tetragonal Ag2 Be1 Sn1 Te4 (I-4, No. 82) was studied in HSE06+D3, where its magnetic moment per atom equals 0.00 μ_B/atom.

cubic magnesium nitride (Mg3N2) (Ia-3, No. 206) was studied in HSE06 hybrid DFT, where its magnetic moment per atom equals 0.00 μ_B/atom.

orthorhombic Ir2 Ni1 (Pnma, No. 62) was studied in r2SCAN meta-GGA, where its magnetic moment per atom equals 0.38 μ_B/atom.

rhombohedral zinc cyanamide (ZnCN2) (R-3m, No. 166) was studied in r2SCAN+rVV10, where its magnetic moment per atom equals 0.00 μ_B/atom.

trigonal Cd3 I2 P1 (P-3m1, No. 164) was studied in r2SCAN+rVV10, where its magnetic moment per atom equals 0.00 μ_B/atom.

trigonal Ag1 Bi1 S3 Sn1 (P3m1, No. 156) was studied in r2SCAN+rVV10, where its magnetic moment per atom equals 0.00 μ_B/atom.

Within r2SCANh, cubic B4 Cr1 N1 O6 (F-43m, No. 216) is found to have a magnetic moment per atom of 0.00 μ_B/atom.

tetragonal Bi1 In1 S2 (I-42d, No. 122) was studied in r2SCAN+rVV10, where its magnetic moment per atom equals 0.00 μ_B/atom.

Within r2SCAN meta-GGA, Li4IrN2 (P63/mmc) is found to have a magnetic moment per atom of 0.00 μ_B/atom.

Within r2SCAN meta-GGA, trigonal In2 N1 (P-3m1, No. 164) is found to have a magnetic moment per atom of 0.00 μ_B/atom.

Within r2SCAN+U, orthorhombic Au1 Mn1 O5 Tl1 (Pbam, No. 55) is found to have a magnetic moment per atom of 0.00 μ_B/atom.

Within r2SCAN+rVV10, orthorhombic silver thiophosphate (Ag3PS4) (Pmn2_1, No. 31) is found to have a magnetic moment per atom of 0.00 μ_B/atom.

monoclinic MgBr2·6H2O (C2/m, No. 12) was studied in r2SCAN+rVV10, where its magnetic moment per atom equals 0.00 μ_B/atom.

Within r2SCAN+rVV10, cubic beryllium phosphide (Be3P2) (P2_13, No. 198) is found to have a magnetic moment per atom of 0.00 μ_B/atom.

Within r2SCAN meta-GGA, triclinic zinc molybdate is found to have a magnetic moment per atom of 0.00 μ_B/atom.

Within r2SCAN meta-GGA, orthorhombic Al1 Bi4 Cs4 Ga1 (Pnma, No. 62) is found to have a magnetic moment per atom of 0.00 μ_B/atom.

cubic Be3 Co4 Si1 (Im-3m, No. 229) was studied in r2SCAN meta-GGA, where its magnetic moment per atom equals 0.00 μ_B/atom.

Within r2SCAN meta-GGA, RuB (I41md) is found to have a magnetic moment per atom of 0.00 μ_B/atom.

AlTi4N5 (R-3m) was studied in DFT-LDA, where its magnetic moment per atom equals 0.00 μ_B/atom.

monoclinic Er4 O24 Rb1 Ta2 Tl1 W4 (C2, No. 5) was studied in PBE0 (remark: 4f moments left out), where its magnetic moment per atom equals 0.00 μ_B/atom.

Within r2SCAN meta-GGA, cubic H6 Sc2 Tc1 (Fm-3m, No. 225) (remark: the magnetic order is undecided) is found to have a magnetic moment per atom of 0.07 μ_B/atom.

PrCdZnFeO6 (P21) was studied in r2SCAN meta-GGA (remark: 4f moments left out), where its magnetic moment per atom equals 0.00 μ_B/atom.

Within r2SCAN meta-GGA, orthorhombic Bi1 Ca1 Li6 Sn2 (Immm, No. 71) is found to have a magnetic moment per atom of 0.00 μ_B/atom.

Within r2SCAN meta-GGA, rhombohedral Ag1 B2 Mg2 (R-3m, No. 166) is found to have a magnetic moment per atom of 0.00 μ_B/atom.